DFT results

r2SCAN gives a Bi substitutional on Cd (site 3 of 3) in triclinic HgCd3SeTe3 in P1 (1-in-12 replacement) a lattice parameter along the a axis of 4.632 Å, a cell parameter along the b axis of 7.926 Å, a c lattice constant of 7.987 Å, a mean distance between the dopant and its 4 nearest neighbours of 2.987 Å and a change in cell volume per atom of 2.541 %.
r2SCAN gives a 2D sheet of ZrTiSe4 (zirconium titanium selenide) an ionization energy of 5.7 eV.
PBEsol gives the neutral In vacancy (site 2 of 4) in monoclinic In2AlN3 (indium aluminum nitride) in Cm (periodic cell with 36 atoms) a net spin magnetisation per cell of 2.928 μB and a largest single-site spin moment (m_max) of 0.436 μB.
LDA gives the (010) face of monoclinic PbCd2Se3 (lead cadmium selenide) in C2/c (slab thickness = 12.3 Å) (remark: doubtful: it includes the strain energy of another functional's geometry) a specific surface energy of 0.5 J/m^2.
PBEsol gives the (100) face of tetragonal CoGaGe (cobalt gallium germanide) in P4/nmm (slab thickness = 11.8 Å) a magnetization M of 0.0 μB/atom.
vdW-DF2 gives trigonal Li9Mg2CoO3 (lithium magnesium cobalt oxide) in P-3m1 a magnetization M of 0.1 μB/atom.
optPBE-vdW gives the (010) surface of Ti2VSi2Ge in Cmmm (12.8 Å film) an E_vac − E_F of 4.0 eV.
PBEsol gives the (100) face of tetragonal HfNb4N5 (hafnium niobium nitride) in I4/m (slab thickness = 14.1 Å) a specific surface energy of 1.9 J/m^2.
r2SCAN predicts that rhombohedral intermetallic CoPt2Ni4 in R3m has a magnetization M of 0.8 μB/atom.
HISS predicts that orthorhombic GaZnPdIr2FeTi2 in I212121 has a density of states within about 0.4 eV of the Fermi energy of 0.278 states/eV per atom, a spin polarization P close to the Fermi level of 24.93 % and a largest single-site spin moment (m_max) of 2.703 μB.
r2SCAN predicts that a 2D sheet of In2TeS (remark: doubtful) has an electron affinity (EA) of 4.7 eV.
HSE06 predicts that orthorhombic TaVSi (tantalum vanadium silicide) in Pnma has a density of states within about 0.4 eV of the Fermi energy of 0.292 states/eV per atom.
optB88-vdW predicts that a Pb substitutional on Ge in monoclinic Cu2GeTe3 in Cm (1-in-5 replacement) (remark: doubtful: it includes the strain energy of another functional's geometry) has a substitutional energy of 0.1 eV.
HISS gives the (110) surface of Na4GaI5 in C2/m (8.6 Å film) a calculated minimum direct band gap of 4.094 eV.
LDA gives the neutral Ga vacancy (next to 2 N) in orthorhombic Ga5NAs4 in Imm2 (periodic cell with 30 atoms) a density of states within about 0.4 eV of the Fermi energy of 0.251 states/eV per atom.
vdW-DF2 gives rhombohedral LiLuTe2 (lithium lutetium telluride) in R-3m (remark: doubtful: it includes the strain energy of another functional's geometry) a formation energy of -1.2 eV atom⁻¹.
HSE06 gives monoclinic Mn6Ca3SI17 in Cm a calculated largest energy gap near the Fermi level of 2.676 eV and a largest single-site spin moment (m_max) of 4.550 μB.
PBEsol predicts that a Bi substitutional on Sn in tetragonal intermetallic Mg7Sn in I4/mmm (1-in-9 replacement) has a density of states within about 0.4 eV of the Fermi energy of 0.394 states/eV per atom.
HSE06 predicts that orthorhombic Li3PS2O2 in Fmm2 (remark: doubtful) has a hole effective mass (harmonic mean over directions) of 1.156 mₑ.
LDA gives a 2D sheet of monoclinic Sb6S4Te5 in C2/m (1-layer-thick film) a calculated E_g of 0.6 eV.
PBEsol predicts that an Ir substitutional on Rh in tetragonal intermetallic NbRhPtPd in I-4m2 (with 20% iridium) has a density of states within about 0.4 eV of the Fermi energy of 0.685 states/eV per atom.
HSE06 predicts that the neutral Ge vacancy (site 2 of 2) in rhombohedral Ge2HfTiO6 in R3m (periodic cell with 40 atoms) has a calculated largest energy gap near the Fermi level of 2.731 eV and a calculated occupied-unoccupied gap of 2.731 eV.
PBEsol gives tetragonal intermetallic RuPtNi2 in P4/mmm (remark: doubtful) a mean magnitude of the group velocity on the Fermi surface of 2.948 10⁵ m/s.
SevenNet-0 (machine-learned potential) gives the (11-20) face of rhombohedral ScInSe2 (scandium indium selenide) in R3m (slab thickness = 9.6 Å) a specific surface energy of 0.4 J/m^2.